DFT results

The (100) surface of TaNi2Al5 [I4/mmm] (7.9 Å film) was studied in hybrid DFT (HSE06) (remark: doubtful: it includes the strain energy of another functional's geometry), where its γ_surf equals 1.85 J/m².

A neutral In self-interstitial (In_i) in In2Sb2SeTe5 [Cm, #8] (supercell size: 30 atoms, reference: pure elements) was studied in r2SCAN+D3(BJ), where its E_f equals 0.63 eV.

Within DFT-PBEsol, a (10-10)-oriented surface of Sn2CaTe3 [P-3m1, #164] (15.4-Å-thick slab) is found to have an electron affinity χ of 4.09 eV.

Ni3Ru4 [C2/m, #12] was studied in r2SCAN+rVV10, where its E_form equals 0.12 eV/atom.

Within DFT (r2SCAN), Pt3NiAl5 [P3m1] is found to have a lattice parameter along the a axis of 4.147 angstrom, a lattice parameter c of 10.10 angstrom, a density of 8.603 g/cm^3, an average nearest-neighbor distance of 2.510 angstrom and a minimum distance between any two atoms of 2.477 angstrom.

Within SG4, a Mg dopant on a Ca site (Mg_Ca) in ZnRuCa [C2/m, #12] (1 in every 12 substituted) is found to have an average DOS within approximately ±0.4 eV of the Fermi level of 0.610 states/eV per atom.

A (110)-oriented surface of CuPd3Fe [Cmcm, #63] (7.6-Å-thick slab) was studied in DFT (r2SCAN), where its calculated E_g equals 0.00 eV.

A Sb dopant on a Te site (Sb_Te) in Rb2TeCl2Br4 [I4/m, #87] (1 in every 4 substituted) was studied in DFT (LDA) (remark: doubtful: the moment doesn't fit the electron count, so bands are partly filled on this k-mesh), where its total magnetic moment per cell equals 0.698 μB and its largest on-site spin moment equals 0.116 μB.